{"compound": "α-cristobalite SiO2(101) with 4.9 single silanols per nm²", "system": "C atom (in a molecule with no bond to the surface; bonded to 3 C and Hf; one of 2 alike) of intact adsorbed Hf(MeCp)2Me(OMe), coverage 0.61 per nm²", "method": "HSE06 ΔSCF on r2SCAN+rVV10 geometries", "remark": "not checked against measurements", "core-level C 1s binding-energy shift (relative to C bonded to 3 C and Hf in gaseous Hf(MeCp)2Me(OMe)) [eV]": 0.10}
{"compound": "pristine Ru(0001)", "system": "C atom (in C9H10O3Ru; bonded to 2 H and C, and to 3 Ru of the surface) of reacted tricarbonyl(2,3-dimethylbutadiene)ruthenium (split into C8H10O2Ru (on Ru) and CO (on Ru)), at a coverage of 0.99/nm²", "method": "PBEsol ΔSCF on r2SCAN+rVV10 geometries", "remark": "not checked against measurements; other products may be lower", "core-level C 1s binding-energy shift (relative to C bonded to 2 H, C and Ru in gaseous Ru(dmbd)(CO)3, after adding the adsorbate-free surface's work function) [eV]": -0.01}
{"compound": "amorphous HfO2 bearing 6.7 OH groups per square nanometer", "system": "C atom (bonded to H, C and N; one of 2 alike) of intact adsorbed 1,3-dimethylimidazol-2-ylidene, at a coverage of 0.84/nm²", "method": "r2SCAN ΔSCF on r2SCAN+rVV10 geometries", "remark": "not checked against measurements; one small patch, and a learned potential made the glass", "core-level C 1s binding-energy shift (relative to C bonded to H, C and N in gaseous IMe) [eV]": -0.14, "initial-state part of the C 1s shift (relative to C bonded to H, C and N in gaseous IMe) [eV]": 0.86, "final-state (screening) part of the C 1s shift (relative to C bonded to H, C and N in gaseous IMe) [eV]": -1.00}